Relaxed structures from a DFT study of these cases:
- bis(ethylcyclopentadienyl)ruthenium adsorbed on a full inhibitor layer of (diethylamino)trimethylsilane (bound by SiMe3(NEt2) → SiC7H18N* + ½ H2; 1.9 per nm²) on bare Ru(0001)
- the reaction Ru(EtCp)2 → C14H17Ru* + H* (by C-H scission; Ru(EtCp)2 = bis(ethylcyclopentadienyl)ruthenium) at a full inhibitor layer of (diethylamino)trimethylsilane (bound by SiMe3(NEt2) → SiC7H18N* + ½ H2; 1.9 per nm²) on bare Ru(0001)
- the reaction [C7H18NSi]* + Ru(EtCp)2 → EtCp* + [C7H18NSi]Ru(EtCp)* (Ru(EtCp)2 = bis(ethylcyclopentadienyl)ruthenium) at a full inhibitor layer of (diethylamino)trimethylsilane (bound by SiMe3(NEt2) → SiC7H18N* + ½ H2; 1.9 per nm²) on bare Ru(0001)
- bis(ethylcyclopentadienyl)ruthenium adsorbed on a full inhibitor layer of (diethylamino)trimethylsilane (bound by SiMe3(NEt2) → SiC7H18N* + ½ H2; 1.9 per nm²), less one molecule per cell, on bare Ru(0001)
- the reaction Ru(EtCp)2 → C14H17Ru* + H* (by C-H scission; Ru(EtCp)2 = bis(ethylcyclopentadienyl)ruthenium) at a full inhibitor layer of (diethylamino)trimethylsilane (bound by SiMe3(NEt2) → SiC7H18N* + ½ H2; 1.9 per nm²), less one molecule per cell, on bare Ru(0001)

They can include metastable forms and reference structures, such as a clean host or a free molecule. Learned potentials proposed many of the starting structures, and made any amorphous part.

A slab (C14H36N2Ru100Si2), relaxed in r2SCAN+rVV10 with the first 50 atoms held:
154
Lattice="13.485 0 0 -6.7425 11.6784 0 0 0 25" pbc="T T F"
Ru 0 1.557 6
Ru 2.697 1.557 6
Ru 5.394 1.557 6
Ru 8.091 1.557 6
Ru 10.788 1.557 6
Ru -1.349 3.893 6
Ru 1.348 3.893 6
Ru 4.045 3.893 6
Ru 6.742 3.893 6
Ru 9.439 3.893 6
Ru -2.697 6.229 6
Ru 0 6.229 6
Ru 2.697 6.229 6
Ru 5.394 6.229 6
Ru 8.091 6.229 6
Ru -4.046 8.564 6
Ru -1.349 8.564 6
Ru 1.348 8.564 6
Ru 4.045 8.564 6
Ru 6.742 8.564 6
Ru -5.394 10.9 6
Ru -2.697 10.9 6
Ru 0 10.9 6
Ru 2.697 10.9 6
Ru 5.394 10.9 6
Ru 1.348 0.779 8.126
Ru 4.045 0.779 8.126
Ru 6.742 0.779 8.126
Ru 9.439 0.779 8.126
Ru 12.136 0.779 8.126
Ru 0 3.114 8.126
Ru 2.697 3.114 8.126
Ru 5.394 3.114 8.126
Ru 8.091 3.114 8.126
Ru 10.788 3.114 8.126
Ru -1.349 5.45 8.126
Ru 1.348 5.45 8.126
Ru 4.045 5.45 8.126
Ru 6.742 5.45 8.126
Ru 9.439 5.45 8.126
Ru -2.697 7.786 8.126
Ru 0 7.786 8.126
Ru 2.697 7.786 8.126
Ru 5.394 7.786 8.126
Ru 8.091 7.786 8.126
Ru -4.046 10.121 8.126
Ru -1.349 10.121 8.126
Ru 1.348 10.121 8.126
Ru 4.045 10.121 8.126
Ru 6.742 10.121 8.126
Ru 2.703 1.562 10.244
Ru 1.347 3.9 10.245
Ru 6.743 3.889 10.247
Ru 0.003 6.226 10.243
Ru 2.686 6.223 10.222
Ru 4.046 8.571 10.246
Ru 6.742 8.558 10.229
Ru 2.698 10.907 10.248
Ru -0.003 1.569 10.252
Ru 5.397 1.559 10.264
Ru 8.092 1.556 10.256
Ru 10.784 1.562 10.265
Ru -1.349 3.893 10.257
Ru 4.047 3.898 10.265
Ru 9.441 3.893 10.256
Ru -2.697 6.226 10.252
Ru 5.389 6.222 10.257
Ru 8.09 6.223 10.251
Ru -4.051 8.573 10.254
Ru -1.354 8.57 10.25
Ru 1.344 8.568 10.254
Ru -5.385 10.89 10.252
Ru -2.708 10.897 10.265
Ru -0.003 10.901 10.256
Ru 5.393 10.893 10.258
Ru 1.326 0.797 12.293
Ru 4.07 0.807 12.309
Ru 6.75 0.775 12.305
Ru 9.432 0.779 12.31
Ru 12.128 0.771 12.316
Ru 2.71 3.098 12.292
Ru 5.405 3.117 12.305
Ru 8.088 3.118 12.309
Ru 10.782 3.127 12.311
Ru 0.002 3.163 12.31
Ru -1.346 5.447 12.301
Ru 6.752 5.443 12.302
Ru 9.437 5.436 12.294
Ru 4.043 5.452 12.339
Ru -2.681 7.77 12.292
Ru -0.034 7.814 12.291
Ru 2.699 7.804 12.321
Ru 5.424 7.807 12.288
Ru 8.061 7.759 12.277
Ru -1.317 10.122 12.3
Ru 1.347 10.139 12.307
Ru 4.015 10.116 12.299
Ru 6.738 10.168 12.335
Ru 1.354 5.458 12.376
Ru -4.038 10.079 12.394
C 2.556 6.249 13.969
C -6.529 11.483 14.054
H 1.014 0.627 14.181
H 3.577 5.785 14.235
H 2.738 7.391 14.159
H 3.413 0.691 14.346
H 12.788 0.282 14.49
H 8.763 7.775 14.508
H -2.971 8.074 14.454
H 0.258 3.615 14.712
N -4.151 9.79 14.782
H 6.608 7.975 14.876
H -2.1 10.122 14.923
C -3.911 8.337 14.992
H -0.792 5.896 15.085
H -0.165 7.542 15.164
C 3.715 0.329 15.348
Si -5.847 10.261 15.306
C -3.005 10.503 15.421
H 1.191 2.364 15.502
H 5.499 9.163 15.535
H 4.707 0.729 15.563
H 3.339 3.033 15.564
Si 1.654 5.946 15.631
C -0.109 6.552 15.633
C 6.526 8.785 15.604
C 0.704 3.328 15.691
H 3.007 0.773 16.045
N 1.727 4.286 16.078
H -1.154 2.428 16.323
C 3.037 3.713 16.375
H 3.784 4.513 16.378
H -3.786 6.744 16.403
C -3.758 7.835 16.424
H -2.938 10.213 16.475
H 2.491 8.031 16.645
H 6.664 8.378 16.61
C -0.425 3.154 16.696
H -0.463 6.645 16.666
H 3.693 6.764 16.846
H 1.117 0.51 16.92
H -0.947 4.099 16.858
C 2.62 6.968 16.871
H -2.807 8.13 16.868
C -5.792 11.114 16.986
H -4.568 8.181 17.068
H 6.718 10.97 17.46
H -0.045 2.81 17.661
C 3.083 2.996 17.718
H -5.039 10.693 17.658
H 2.344 2.195 17.767
H 4.069 2.556 17.888
H 2.262 6.795 17.888
H 2.867 3.695 18.528

A slab (C14H36N2Ru100Si2), relaxed in r2SCAN+rVV10 with the first 50 atoms held:
154
Lattice="13.485 0 0 -6.7425 11.6784 0 0 0 25" pbc="T T F"
Ru 0 1.557 6
Ru 2.697 1.557 6
Ru 5.394 1.557 6
Ru 8.091 1.557 6
Ru 10.788 1.557 6
Ru -1.349 3.893 6
Ru 1.348 3.893 6
Ru 4.045 3.893 6
Ru 6.742 3.893 6
Ru 9.439 3.893 6
Ru -2.697 6.229 6
Ru 0 6.229 6
Ru 2.697 6.229 6
Ru 5.394 6.229 6
Ru 8.091 6.229 6
Ru -4.046 8.564 6
Ru -1.349 8.564 6
Ru 1.348 8.564 6
Ru 4.045 8.564 6
Ru 6.742 8.564 6
Ru -5.394 10.9 6
Ru -2.697 10.9 6
Ru 0 10.9 6
Ru 2.697 10.9 6
Ru 5.394 10.9 6
Ru 1.348 0.779 8.126
Ru 4.045 0.779 8.126
Ru 6.742 0.779 8.126
Ru 9.439 0.779 8.126
Ru 12.136 0.779 8.126
Ru 0 3.114 8.126
Ru 2.697 3.114 8.126
Ru 5.394 3.114 8.126
Ru 8.091 3.114 8.126
Ru 10.788 3.114 8.126
Ru -1.349 5.45 8.126
Ru 1.348 5.45 8.126
Ru 4.045 5.45 8.126
Ru 6.742 5.45 8.126
Ru 9.439 5.45 8.126
Ru -2.697 7.786 8.126
Ru 0 7.786 8.126
Ru 2.697 7.786 8.126
Ru 5.394 7.786 8.126
Ru 8.091 7.786 8.126
Ru -4.046 10.121 8.126
Ru -1.349 10.121 8.126
Ru 1.348 10.121 8.126
Ru 4.045 10.121 8.126
Ru 6.742 10.121 8.126
Ru 1.354 3.89 10.23
Ru 0.003 6.217 10.246
Ru 8.09 6.225 10.246
Ru -1.358 8.577 10.25
Ru 1.348 8.573 10.237
Ru 4.056 8.572 10.243
Ru 6.744 8.557 10.235
Ru -0.004 10.898 10.249
Ru -0.004 1.565 10.255
Ru 2.705 1.567 10.252
Ru 5.397 1.561 10.259
Ru 8.09 1.559 10.256
Ru 10.785 1.561 10.256
Ru -1.35 3.897 10.256
Ru 4.038 3.895 10.259
Ru 6.74 3.891 10.252
Ru 9.437 3.893 10.254
Ru -2.692 6.23 10.254
Ru 2.695 6.221 10.253
Ru 5.391 6.231 10.253
Ru -4.053 8.571 10.259
Ru -5.382 10.893 10.252
Ru -2.705 10.898 10.271
Ru 2.698 10.9 10.253
Ru 5.393 10.895 10.26
Ru 1.329 0.798 12.292
Ru 4.064 0.799 12.324
Ru 6.763 0.775 12.299
Ru 9.432 0.778 12.307
Ru 12.119 0.77 12.315
Ru 2.71 3.147 12.302
Ru 5.392 3.13 12.306
Ru 8.087 3.119 12.307
Ru 10.766 3.126 12.302
Ru -0.008 3.153 12.311
Ru -1.401 5.442 12.297
Ru 4.089 5.432 12.31
Ru 9.444 5.437 12.295
Ru 6.737 5.451 12.305
Ru -2.693 7.775 12.29
Ru 0.001 7.782 12.317
Ru 2.697 7.793 12.312
Ru 5.398 7.79 12.297
Ru 8.061 7.762 12.282
Ru -1.319 10.123 12.29
Ru 4.023 10.12 12.301
Ru 1.346 10.17 12.303
Ru 6.747 10.171 12.336
Ru 1.373 5.501 12.367
Ru -4.033 10.081 12.405
C 1.361 6.933 13.976
C -6.541 11.506 14.047
H 0.956 0.696 14.166
H 0.431 7.594 14.181
H 2.233 7.678 14.168
H 4.566 0.505 14.283
H 0.019 3.361 14.322
H 12.752 0.266 14.474
H 8.771 7.809 14.536
H -2.962 8.089 14.479
N -4.124 9.826 14.758
H 2.925 0.846 14.953
H -0.797 4.758 15.047
H 6.61 8.028 14.967
C -3.899 8.374 15.008
C 3.87 0.345 15.142
H -2.082 10.035 15.152
C -0.149 3.913 15.313
Si -5.817 10.312 15.297
H 3.977 5.916 15.441
C -3.01 10.548 15.444
H 1.819 2.475 15.469
H 3.075 3.678 15.576
H 5.514 9.254 15.561
H 11.661 2.635 15.711
Si 1.512 6.075 15.673
C 6.536 8.869 15.659
N 1.108 4.394 15.793
H 4.37 0.863 15.965
C 2.122 3.37 16.023
C -0.902 2.945 16.21
C 3.286 6.305 16.197
H 3.492 7.374 16.296
H -0.312 2.051 16.415
H -0.716 6.856 16.421
H -3.733 6.823 16.457
C -3.756 7.915 16.455
H -3.119 10.419 16.526
H 0.506 8.089 16.727
H 6.659 8.503 16.682
C 0.312 7.013 16.762
H 1.672 0.446 16.897
H -2.833 8.267 16.915
C -5.647 11.201 16.945
H -4.599 8.23 17.073
H -1.152 3.421 17.161
H 3.517 5.828 17.151
H 6.832 11.457 17.293
C 2.324 3.041 17.498
H 3.101 2.283 17.626
H -5.196 10.562 17.71
H 0.374 6.68 17.801
H 1.402 2.672 17.95
H 2.631 3.93 18.05

A slab (C28H54N2Ru101Si2), relaxed in r2SCAN+rVV10 with the first 50 atoms held:
187
Lattice="13.485 0 0 -6.7425 11.6784 0 0 0 27.5" pbc="T T F"
Ru 0 1.557 6
Ru 2.697 1.557 6
Ru 5.394 1.557 6
Ru 8.091 1.557 6
Ru 10.788 1.557 6
Ru -1.349 3.893 6
Ru 1.348 3.893 6
Ru 4.045 3.893 6
Ru 6.742 3.893 6
Ru 9.439 3.893 6
Ru -2.697 6.229 6
Ru 0 6.229 6
Ru 2.697 6.229 6
Ru 5.394 6.229 6
Ru 8.091 6.229 6
Ru -4.046 8.564 6
Ru -1.349 8.564 6
Ru 1.348 8.564 6
Ru 4.045 8.564 6
Ru 6.742 8.564 6
Ru -5.394 10.9 6
Ru -2.697 10.9 6
Ru 0 10.9 6
Ru 2.697 10.9 6
Ru 5.394 10.9 6
Ru 1.348 0.779 8.126
Ru 4.045 0.779 8.126
Ru 6.742 0.779 8.126
Ru 9.439 0.779 8.126
Ru 12.136 0.779 8.126
Ru 0 3.114 8.126
Ru 2.697 3.114 8.126
Ru 5.394 3.114 8.126
Ru 8.091 3.114 8.126
Ru 10.788 3.114 8.126
Ru -1.349 5.45 8.126
Ru 1.348 5.45 8.126
Ru 4.045 5.45 8.126
Ru 6.742 5.45 8.126
Ru 9.439 5.45 8.126
Ru -2.697 7.786 8.126
Ru 0 7.786 8.126
Ru 2.697 7.786 8.126
Ru 5.394 7.786 8.126
Ru 8.091 7.786 8.126
Ru -4.046 10.121 8.126
Ru -1.349 10.121 8.126
Ru 1.348 10.121 8.126
Ru 4.045 10.121 8.126
Ru 6.742 10.121 8.126
Ru 0 1.569 10.238
Ru 2.71 1.575 10.242
Ru 10.797 1.559 10.248
Ru 4.041 3.894 10.242
Ru 9.444 3.9 10.218
Ru 5.393 6.222 10.237
Ru 8.099 6.223 10.244
Ru -1.357 8.57 10.247
Ru 1.346 8.556 10.249
Ru 4.038 8.551 10.242
Ru 6.748 8.557 10.227
Ru -5.383 10.888 10.242
Ru -0.005 10.905 10.237
Ru 2.705 10.894 10.236
Ru 5.397 1.567 10.28
Ru 8.107 1.567 10.252
Ru -1.349 3.892 10.252
Ru 1.342 3.901 10.261
Ru 6.74 3.885 10.276
Ru -2.693 6.231 10.259
Ru 0.001 6.226 10.258
Ru 2.669 6.237 10.253
Ru -4.049 8.579 10.266
Ru -2.713 10.897 10.264
Ru 5.393 10.89 10.26
Ru 1.335 0.799 12.28
Ru 4.025 0.776 12.307
Ru 6.736 0.817 12.3
Ru 12.173 0.775 12.331
Ru -0.021 3.127 12.283
Ru 2.661 3.103 12.282
Ru 8.101 3.117 12.344
Ru 10.775 3.14 12.295
Ru -1.383 5.443 12.3
Ru 4.038 5.447 12.277
Ru 9.446 5.44 12.29
Ru -2.691 7.779 12.292
Ru -0.031 7.809 12.292
Ru 2.706 7.778 12.348
Ru 5.419 7.828 12.27
Ru 8.071 7.784 12.279
Ru -1.346 10.108 12.27
Ru 1.326 10.096 12.265
Ru 4.057 10.066 12.303
Ru 6.773 10.153 12.344
Ru 9.398 0.738 12.395
Ru 1.315 5.449 12.378
Ru 6.784 5.467 12.355
Ru -4.026 10.083 12.424
Ru 5.405 3.083 12.476
H 10.788 0.005 13.295
C -6.505 11.573 14.019
H 1.016 0.749 14.14
C 5.143 4.702 14.057
H 4.241 5.402 14.145
H 4.411 0.67 14.349
C 8.726 0.71 14.326
H 0.329 10.834 14.33
H 12.801 0.381 14.422
H 10.833 2.44 14.458
C 6.428 5.293 14.468
H -0.962 5.791 14.539
C 2.911 7.861 14.483
H 2.015 3.633 14.572
H -2.995 8.167 14.612
H -0.378 8.42 14.566
Ru 7.155 2.24 14.658
H -0.531 4.096 14.743
H 8.758 7.877 14.72
C 4.991 3.436 14.789
H 6.392 6.319 14.836
H 3.891 7.476 14.798
H 2.906 8.924 14.782
N -4.155 9.907 14.841
C 0.827 11.67 14.821
H 4.042 2.934 14.878
H 6.479 8.26 14.933
N 1.049 5.452 14.963
H 2.786 0.943 15.065
C 3.751 0.468 15.219
C -0.369 5.098 15.167
C -3.912 8.469 15.154
H -2.12 10.195 15.211
Si -5.834 10.431 15.331
C 9.112 1.628 15.382
C 7.021 4.324 15.442
C 1.986 4.393 15.379
H 2.978 4.841 15.413
C 10.393 2.38 15.47
Si 1.565 7.096 15.499
C -3.065 10.668 15.512
C 0.06 8.203 15.554
C 6.482 9.029 15.706
H 5.473 9.459 15.715
C 5.972 3.415 15.848
H 10.243 3.405 15.806
H 8.749 5.481 15.82
H 4.254 0.983 16.042
H 0.383 9.163 15.968
C 7.211 0.492 16.1
H 11.426 0.59 16.113
H -0.744 7.816 16.18
H -1.1 2.065 16.286
C 8.166 1.486 16.45
C 11.379 1.649 16.379
C 8.051 4.861 16.395
H -2.047 5.222 16.496
H 0.877 3.003 16.64
C -0.959 5.15 16.583
C -3.737 8.11 16.626
H -3.157 10.54 16.596
H 6.384 0.158 16.709
C 1.747 3.658 16.692
H -3.646 7.027 16.706
H 6.666 8.582 16.685
H 5.786 3.014 16.841
H 8.646 4.064 16.84
H 1.596 0.607 16.932
H 2.618 3.026 16.886
C -5.706 11.351 16.972
H -0.617 6.017 17.145
H 6.777 6.469 17.132
H -2.835 8.543 17.058
H -0.735 4.262 17.171
H -4.593 8.415 17.231
H 3.093 6.341 17.349
C 2.217 6.991 17.268
H 6.765 11.59 17.303
H 11.077 1.712 17.428
H 8.179 2.035 17.381
H 1.627 4.333 17.54
C 7.404 5.667 17.526
H 2.541 7.995 17.56
H -5.257 10.722 17.747
H 1.477 6.657 18
H 6.765 5.022 18.133
H 8.153 6.112 18.184

A slab (C28H54N2Ru101Si2), relaxed in r2SCAN+rVV10 with the first 50 atoms held:
187
Lattice="13.485 0 0 -6.7425 11.6784 0 0 0 27.5" pbc="T T F"
Ru 0 1.557 6
Ru 2.697 1.557 6
Ru 5.394 1.557 6
Ru 8.091 1.557 6
Ru 10.788 1.557 6
Ru -1.349 3.893 6
Ru 1.348 3.893 6
Ru 4.045 3.893 6
Ru 6.742 3.893 6
Ru 9.439 3.893 6
Ru -2.697 6.229 6
Ru 0 6.229 6
Ru 2.697 6.229 6
Ru 5.394 6.229 6
Ru 8.091 6.229 6
Ru -4.046 8.564 6
Ru -1.349 8.564 6
Ru 1.348 8.564 6
Ru 4.045 8.564 6
Ru 6.742 8.564 6
Ru -5.394 10.9 6
Ru -2.697 10.9 6
Ru 0 10.9 6
Ru 2.697 10.9 6
Ru 5.394 10.9 6
Ru 1.348 0.779 8.126
Ru 4.045 0.779 8.126
Ru 6.742 0.779 8.126
Ru 9.439 0.779 8.126
Ru 12.136 0.779 8.126
Ru 0 3.114 8.126
Ru 2.697 3.114 8.126
Ru 5.394 3.114 8.126
Ru 8.091 3.114 8.126
Ru 10.788 3.114 8.126
Ru -1.349 5.45 8.126
Ru 1.348 5.45 8.126
Ru 4.045 5.45 8.126
Ru 6.742 5.45 8.126
Ru 9.439 5.45 8.126
Ru -2.697 7.786 8.126
Ru 0 7.786 8.126
Ru 2.697 7.786 8.126
Ru 5.394 7.786 8.126
Ru 8.091 7.786 8.126
Ru -4.046 10.121 8.126
Ru -1.349 10.121 8.126
Ru 1.348 10.121 8.126
Ru 4.045 10.121 8.126
Ru 6.742 10.121 8.126
Ru 0 1.563 10.247
Ru 2.708 1.565 10.248
Ru 8.104 1.57 10.247
Ru 10.795 1.561 10.242
Ru 1.35 3.888 10.25
Ru 4.046 3.892 10.245
Ru 9.451 3.901 10.222
Ru 0.001 6.224 10.243
Ru 2.675 6.234 10.232
Ru 5.392 6.224 10.249
Ru 8.097 6.229 10.235
Ru -1.352 8.564 10.246
Ru 4.032 8.556 10.236
Ru 6.746 8.555 10.236
Ru -0.009 10.901 10.23
Ru 2.704 10.903 10.24
Ru 5.395 1.569 10.274
Ru -1.346 3.895 10.262
Ru 6.738 3.887 10.268
Ru -2.691 6.229 10.261
Ru -4.052 8.577 10.266
Ru 1.344 8.555 10.252
Ru -5.387 10.885 10.251
Ru -2.711 10.896 10.261
Ru 5.394 10.889 10.258
Ru 9.433 0.748 12.34
Ru 1.321 0.797 12.295
Ru 4.036 0.775 12.31
Ru 6.736 0.81 12.288
Ru 12.134 0.772 12.288
Ru 0.017 3.144 12.296
Ru 2.652 3.116 12.286
Ru 8.095 3.122 12.326
Ru 10.795 3.114 12.315
Ru -1.334 5.444 12.327
Ru 1.342 5.433 12.295
Ru 4.025 5.437 12.298
Ru 6.787 5.458 12.337
Ru 9.438 5.452 12.308
Ru -2.688 7.786 12.294
Ru -0.011 7.775 12.297
Ru 2.692 7.774 12.344
Ru 5.381 7.814 12.305
Ru 8.074 7.786 12.277
Ru -1.331 10.102 12.264
Ru 1.315 10.111 12.259
Ru 4.027 10.078 12.321
Ru 6.781 10.166 12.343
Ru -4.022 10.084 12.411
Ru 5.413 3.086 12.499
H -2.692 4.726 13.389
H 0.928 0.763 14.149
C 5.132 4.708 14.092
C 3.698 8.48 14.084
C -6.481 11.493 14.067
H 4.222 5.403 14.198
C 8.912 0.641 14.319
H 4.588 0.685 14.282
H 3.874 9.599 14.259
H 0.473 10.807 14.282
C 6.452 5.26 14.447
H 4.679 7.996 14.353
H 12.788 0.198 14.485
H 11.028 2.306 14.486
H -2.845 8.16 14.463
Ru 7.291 2.17 14.602
H 8.907 7.86 14.679
C 4.988 3.433 14.78
H 6.465 6.281 14.827
H 0.4 8.932 14.792
N -4.001 9.889 14.788
C 0.993 11.617 14.794
H 2.903 0.873 14.902
H 4.021 2.966 14.907
H 0.362 7.18 14.904
H 1.745 5.356 14.97
H -1.949 10.188 15.024
C 3.883 0.45 15.112
C -3.738 8.448 15.063
H 6.775 8.18 15.16
C 9.262 1.573 15.379
C 7.08 4.26 15.368
C 0.738 8.087 15.392
Si -5.651 10.435 15.361
C -2.877 10.647 15.398
C 10.543 2.326 15.48
Si 2.596 8.052 15.611
H 10.395 3.379 15.724
H 8.853 5.37 15.681
C 6.047 3.324 15.766
C 6.768 9.002 15.874
H 5.743 9.383 15.916
H 4.31 1 15.954
H 2.806 4.434 16.003
C 2.146 5.31 15.996
C 7.351 0.43 16.066
H 11.577 0.603 16.298
C 8.159 4.772 16.285
N 2.962 6.49 16.251
C 8.292 1.433 16.426
H -1.002 2.12 16.435
H 0.268 8.163 16.38
C 11.487 1.676 16.492
H -3.377 6.964 16.549
C -3.437 8.052 16.505
H 2.916 10.362 16.468
H -2.893 10.497 16.483
H 0.436 4.172 16.638
H 6.514 0.092 16.66
H 8.748 3.956 16.698
H 4.701 5.4 16.669
H 1.75 0.733 16.821
H 5.884 2.917 16.761
H -2.48 8.442 16.85
H 4.843 7.131 16.861
H 7.03 8.634 16.867
C 3.016 9.36 16.897
C -5.447 11.428 16.949
C 0.985 5.063 16.956
H 0.287 5.9 16.955
C 4.169 6.286 17.037
H 7.039 6.455 17.105
H -4.218 8.374 17.198
H 4.031 9.266 17.288
H 8.284 1.986 17.356
H -6.448 11.586 17.361
H 11.115 1.793 17.513
C 7.611 5.595 17.453
H 2.327 9.292 17.743
H -4.873 10.883 17.703
H 1.329 4.909 17.98
H 6.945 4.985 18.069
H 8.418 5.959 18.092
C 3.936 6.145 18.539
H 3.383 5.233 18.77
H 3.365 6.994 18.92
H 4.89 6.101 19.071

A slab (C14H36N2Ru100Si2), relaxed in r2SCAN+rVV10 with the first 50 atoms held:
154
Lattice="13.485 0 0 -6.7425 11.6784 0 0 0 25" pbc="T T F"
Ru 0 1.557 6
Ru 2.697 1.557 6
Ru 5.394 1.557 6
Ru 8.091 1.557 6
Ru 10.788 1.557 6
Ru -1.349 3.893 6
Ru 1.348 3.893 6
Ru 4.045 3.893 6
Ru 6.742 3.893 6
Ru 9.439 3.893 6
Ru -2.697 6.229 6
Ru 0 6.229 6
Ru 2.697 6.229 6
Ru 5.394 6.229 6
Ru 8.091 6.229 6
Ru -4.046 8.564 6
Ru -1.349 8.564 6
Ru 1.348 8.564 6
Ru 4.045 8.564 6
Ru 6.742 8.564 6
Ru -5.394 10.9 6
Ru -2.697 10.9 6
Ru 0 10.9 6
Ru 2.697 10.9 6
Ru 5.394 10.9 6
Ru 1.348 0.779 8.126
Ru 4.045 0.779 8.126
Ru 6.742 0.779 8.126
Ru 9.439 0.779 8.126
Ru 12.136 0.779 8.126
Ru 0 3.114 8.126
Ru 2.697 3.114 8.126
Ru 5.394 3.114 8.126
Ru 8.091 3.114 8.126
Ru 10.788 3.114 8.126
Ru -1.349 5.45 8.126
Ru 1.348 5.45 8.126
Ru 4.045 5.45 8.126
Ru 6.742 5.45 8.126
Ru 9.439 5.45 8.126
Ru -2.697 7.786 8.126
Ru 0 7.786 8.126
Ru 2.697 7.786 8.126
Ru 5.394 7.786 8.126
Ru 8.091 7.786 8.126
Ru -4.046 10.121 8.126
Ru -1.349 10.121 8.126
Ru 1.348 10.121 8.126
Ru 4.045 10.121 8.126
Ru 6.742 10.121 8.126
Ru 4.045 3.889 10.247
Ru -0.005 6.229 10.248
Ru 2.696 6.233 10.25
Ru 8.095 6.228 10.249
Ru 1.347 8.557 10.234
Ru 4.03 8.56 10.226
Ru 6.743 8.557 10.242
Ru -0.004 10.905 10.244
Ru -0.003 1.567 10.252
Ru 2.699 1.569 10.256
Ru 5.402 1.565 10.255
Ru 8.093 1.557 10.255
Ru 10.785 1.562 10.259
Ru -1.348 3.897 10.251
Ru 1.35 3.892 10.253
Ru 6.741 3.893 10.252
Ru 9.443 3.897 10.253
Ru -2.692 6.223 10.259
Ru 5.398 6.228 10.261
Ru -4.055 8.571 10.26
Ru -1.347 8.568 10.251
Ru -5.384 10.887 10.258
Ru -2.704 10.896 10.258
Ru 2.701 10.909 10.255
Ru 5.398 10.888 10.261
Ru 1.319 0.797 12.309
Ru 4.066 0.803 12.313
Ru 6.771 0.778 12.298
Ru 9.429 0.794 12.307
Ru 12.109 0.791 12.296
Ru -0.012 3.134 12.296
Ru 2.694 3.117 12.292
Ru 5.41 3.126 12.3
Ru 8.086 3.117 12.304
Ru 10.789 3.125 12.312
Ru -1.355 5.438 12.303
Ru 4.073 5.411 12.307
Ru 6.769 5.447 12.3
Ru 9.436 5.44 12.301
Ru 1.336 5.452 12.326
Ru -2.683 7.771 12.301
Ru -0.001 7.798 12.287
Ru 2.704 7.808 12.34
Ru 5.381 7.796 12.32
Ru 8.066 7.763 12.286
Ru -1.3 10.119 12.277
Ru 4.026 10.113 12.332
Ru 1.318 10.153 12.288
Ru 6.788 10.175 12.344
Ru -4.001 10.087 12.397
C 3.83 8.495 14.04
C -6.398 11.387 14.125
H 0.988 0.667 14.193
H 4.646 0.797 14.219
H 1.129 6.054 14.245
H 4.066 5.351 14.345
H 4.849 8.039 14.263
H -2.568 8.243 14.35
H 3.967 9.616 14.262
H 12.88 0.061 14.576
H -4.29 7.838 14.616
N -3.828 9.893 14.732
H 2.969 0.93 14.904
H 1.779 4.523 14.912
H 7.041 7.986 14.981
H 0.392 8.312 14.96
C -3.472 8.466 14.975
H -1.786 10.307 14.959
C 3.964 0.522 15.068
C 1.51 5.543 15.194
H 1.222 9.832 15.239
Si -5.502 10.296 15.349
C -2.738 10.713 15.338
C 3.919 5.541 15.458
Si 2.807 7.987 15.572
C 1.13 8.801 15.602
H -0.515 5.004 15.657
N 2.678 6.24 15.685
H 4.761 6.187 15.73
H 3.283 3.498 15.835
C 7.051 8.741 15.771
H 4.416 1.074 15.896
H 5.023 3.756 15.876
H 6.015 9.047 15.936
C 4.062 4.198 16.147
C 0.327 5.499 16.147
H 0.011 6.499 16.445
H -3.041 6.962 16.42
C -3.098 8.052 16.396
H -2.744 10.551 16.42
H 0.743 8.838 16.626
H 7.411 8.287 16.698
H -2.127 8.442 16.703
H 1.853 0.53 16.892
H 0.594 4.94 17.047
C -5.343 11.22 16.981
H -3.846 8.366 17.126
C 3.704 8.54 17.123
H 3.948 9.605 17.086
H 4.012 4.317 17.231
H 4.629 7.99 17.304
H -6.354 11.362 17.375
H -4.783 10.653 17.729
H 3.05 8.377 17.983
